Calculated properties

In₂AlGaP₂As₂ in Fmm2, no. 42 by PBEsol => unit-cell parameter a 8.114 Å, b-axis length 8.165 Å, length of lattice vector c 11.58 Å, density 4.661 g/cm³, ⟨d_NN⟩ 2.449 Å
Sc₂TaNbN₄ in P3m1, no. 156, (112̄0)-plane biaxial strain: +1.2% by PET-OMat-S (machine-learned potential) => strain energy per atom 4.918 meV atom⁻¹, half-trace of the in-plane stress tensor (compression negative) 5.980 GPa
Ba₂S₃ in I4₁md, no. 109, under uniaxial strain of +1.5% in the [001] direction by GLLB-SC (remark: doubtful) => m_e* 0.69 m₀
defect chalcopyrite CdIn₂Te₄ in I4̄, no. 82 by LDA => m_e* 0.08 m₀; vs experiment: electron mass = 0.15 m_e (approximate, thermoelectric power)